Calculated properties

Formula & Symmetry & System & Method & Remark & Result \\
\hline
Ni$_{3}$Au$_{2}$Ag$_{3}$Sn$_{4}$ & P2/m, No. 10 & - & LDA & - & density of states N(E) averaged over approximately E$_{F}$ ± 0.4 eV 0.411 states/eV per atom \\
K2Hg7 & P-3m1 & - & PBEsol & - & density 9.934 g/cm³; mean nearest-neighbour distance 3.105 Å; mean bond length at the K site for 18-fold coordination 3.784 Å \\
zincblende SnGe & - & P substitutional on Ge (P$_\text{Ge}$), 12.5% P-doped & PBEsol & - & cell length a 6.112 Å; average nearest-neighbor distance at the 4-coordinate dopant site 2.649 Å; volumetric strain based on volume per atom 0.159 % \\
Ni$_{2}$GeSi & Pmn2$_{1}$, No. 31 & - & MACE-MPA-0 (machine-learned potential) & - & cell volume per atom 12.8 A^3/atom \\
CdZn$_{3}$S$_{3}$Se & R3m, No. 160 & Bi substitutional on Cd (Bi$_\text{Cd}$), on 1 of 4 sublattice sites & LDA & - & theoretical largest E$_{g}$ near the Fermi energy 1.376 eV; theoretical electronic gap between occupied and empty levels 0.000 eV \\
Cu$_{4}$OSe & P$\bar{4}$3m, No. 215 & - & PBEsol & - & cell volume per atom 16.9 A^3/atom \\
CrTiZrN$_{3}$ & P3m1, No. 156 & neutral Ti-on-Zr antisite (Ti$_\text{Zr}$), 24-atom cell, μ$_{i}$ = μ$_{i}$(pure element) & PBE & - & energy of formation -0.01 eV \\
NiRu3Al4 & Im-3m & Pd substituting for Ni, 1 in 4 & LDA & doubtful: it includes the strain energy of another functional's geometry & substitutional energy -0.61 eV \\